Computed values

formula & space group & case & method & remark & result \\
\hline
elemental silicon (Si) & - & complex formed by Ga on a lattice site and interstitial Ni (Ga_Si–Niᵢ), charge 0, spin 1/2, about Cs symmetry, nucleus: Si with 4 Si at 2.34 to 2.36 Å, 4.47 Å from the atom with the most spin, mean of 2 alike & DD-PBE0 on HSE06 geometries & the isotropic part lacks core polarization & isotropic ²⁹Si hyperfine parameter A_iso -4.63 MHz; ²⁹Si anisotropic HFCC A_aniso (A∥ = A_iso + 2A_aniso) -2.68 MHz \\
gas-phase dissociative ionization e⁻ + TeMe(NHtBu) → Te(NHtBu) + CH3⁺ + 2 e⁻ & - & - & ωB97M-V//ωB97X-D3(BJ) & not checked against measurements & 0 K thermochemical limit for the reaction 11.88 eV \\
O_i near the interfaces of the ZrO₂/SiO₂/Si(001) stack & - & 1.5 Å into the amorphous SiO2 from interface 3, the second interface of SiO2 with ZrO2, bonded to 1 O + 1 Si at charge 0, bonded to 2 Si at charge -2, Fermi level at the VBM of Si, against O2 molecules & DFT (r2SCAN) & one site in one model; not converged with the cell's size; not checked against measurements & ΔEf, charge state -1 0.08 eV; ΔEf, charge state -2 -1.35 eV \\
gaseous Zr(OEt)2 & - & name: diethoxozirconium & CCSD(T)//ωB97X-D3(BJ) & not checked against measurements; a ground state's spin is unsure & vertical IE 5.91 eV; adiabatic ionization energy 5.71 eV; E(neutral) − E(anion) with both at the neutral equilibrium geometry 0.33 eV; adiabatic electron affinity (AEA) 0.68 eV \\
abstraction Ti(CH₃)Cl₃(g) + SiCl₃(g) → Ti(CH₃)Cl₂(g) + SiCl₄(g) & - & - & transition-state theory with Eckart tunneling on PBE0-D3(BJ)//ωB97X-D3(BJ) & not checked against measurements & log₁₀ of the rate coefficient in cm³ molecule⁻¹ s⁻¹ at 100 °C in the high-pressure limit -15.6; log₁₀ of the rate coefficient in cm³ molecule⁻¹ s⁻¹ at 200 °C in the high-pressure limit -15.6; log₁₀ of the rate coefficient in cm³ molecule⁻¹ s⁻¹ at 300 °C in the high-pressure limit -15.6; log₁₀ of the rate coefficient in cm³ molecule⁻¹ s⁻¹ at 400 °C in the high-pressure limit -15.6 \\
gallium mononitride (GaN) & - & complex formed by a Sc atom occupying a Ga lattice site and a native N interstitial (Sc_Ga–Nᵢ), charge +1, spin 1, about Cs symmetry, nucleus: N with 1 N at 1.26 Å, 1 Ga at 1.93 Å and 1 Sc at 2.12 Å, part of the defect and with the most spin & hybrid DFT (HSE06) & - & ¹⁴N isotropic hyperfine coupling constant 11.7 MHz; ¹⁴N anisotropic hyperfine constant b (A∥ = a + 2b) -12.0 MHz; quadrupolar coupling constant CQ for nitrogen-14 -0.83 MHz; asymmetry of the EFG tensor 0.47; spin-up minus spin-down electron count in the atom's Voronoi cell 0.859 electrons; s contribution to the site's PAW-sphere spin magnetisation 0.018 electrons \\
InGaZnO₄ (amorphous, low density, 4.75 g/cm³) & - & O atom (neighbours Ga at 1.82 Å (which has 4 O), Ga at 1.83 Å (4 O); 3.11 Å from the defect) at an O vacancy (charge 0; the missing O was bonded to 2 In, 1 Ga and 1 Zn; nearest metals Ga at 2.0 Å, Zn at 2.5 Å, In at 2.6 Å, In at 2.9 Å and Zn at 3.3 Å), 1 eV broadening, energy scale calibrated to ZnO's measured peak & r2SCAN with a full core hole & such values missed their lab check; a learned potential made the glass & O K-edge absorption onset at a cross section of 0.25 Mb 530.97 eV; O K-edge XAS centroid (528–548 eV) 538.44 eV; energy of the 1st of 2 peaks in the oxygen K-edge X-ray absorption spectrum 535.5 eV; hν at the 2nd of 2 O K-edge absorption maxima 541.6 eV \\
copper dialuminide (CuAl₂) & I4/mcm & randomly distributed substitutional Mo on Al sites, 11.9 per 100 lattice sites, or 18% of the Al sites & DFT (PBEsol) & a cell changed shape, which a film might not allow & N(EF) 0.42 states/(eV atom) \\
polar o-phase (Pca21) Hf₀.₅Zr₀.₅O₂ (111) layer between two grounded Rh (111) contacts & - & 6 cation planes thick, ordered alloy, fcc Rh strained to fit the film, abrupt single-domain model, polarization counted from cubic fluorite, with 1 O added for each outermost cation at its top interface, polarized away from the top interface & RPBE on r2SCAN+rVV10 geometries & not checked against measurements; includes any change in the interface's reconstruction & uncorrected reaction energy for adding oxygen to the stoichiometric interface from O₂ at 0 K -0.97 eV per O added \\
bare Mo(110) & - & band of the antisymmetric Mo-N stretch of N bonded to two C and two Mo (mixed with the skeletal bend at N bonded to two C and two Mo; one mode per cell) at the reacting site before the step NMe2* → MeN=CH2* + H* (earlier: NMe2 is adsorbed alone), 1.1 nm² cell & rev-vdW-DF2 & such values missed their lab check in r2SCAN+rVV10 & harmonic frequency 387 cm-1 \\
amorphous Ga-Zn mixed oxide with a molar Ga-to-Zn ratio of 1:2 & - & O atom (bonded to 1 Ga and 2 Zn; 2.90 Å from the defect) at an O vacancy (charge 0; the missing O was bonded to 1 Ga and 2 Zn; nearest metals Zn at 1.3 Å, Ga at 1.6 Å, Zn at 1.7 Å, Zn at 3.4 Å and Ga at 3.5 Å) & DFT (r2SCAN) & not checked against measurements; a learned potential made the glass; with the core hole its sign may differ & initial-state oxygen 1s core-electron binding energy minus its mean value in the film without defects -0.70 eV; initial-state chemical shift of the O 1s XPS binding energy from the same atom's defect-free value -0.18 eV \\
WH₂Cl₃ + BH₃ → WH₃Cl₂ + BH₂Cl (gas-phase ligand exchange) & - & - & collision-limit rate theory on PW6B95-D3(BJ)//ωB97X-D3(BJ) & not checked against measurements; no saddle was found, and the real rate may be far lower; a structure keeps a stray imaginary mode; strong spin-orbit coupling is left out & log10 k∞ at 100 °C (upper limit, k∞ in cm³ molecule⁻¹ s⁻¹) -10.2; log10 k∞ at 200 °C (upper limit, k∞ in cm³ molecule⁻¹ s⁻¹) -9.9; log10 k∞ at 300 °C (upper limit, k∞ in cm³ molecule⁻¹ s⁻¹) -9.8; log10 k∞ at 400 °C (upper limit, k∞ in cm³ molecule⁻¹ s⁻¹) -9.6 \\